DFT results

crystal  space group  theory  calculated energy of the absorption threshold above the fundamental gap [eV]  birefringence at 589 nm  real part of the complex refractive index at 589 nm
Cu1 K1 Te2 Zn1  I-4m2, No. 119  an independent-particle absorption spectrum (r2SCAN+rVV10, shifted to HSE06's gap)  0.47  0.036  2.85
Ag2 Cd1 Si1 Te4  I-42m, No. 121  an independent-particle absorption spectrum (r2SCAN+rVV10, shifted to HSE06's gap)  0.07  0.259  3.41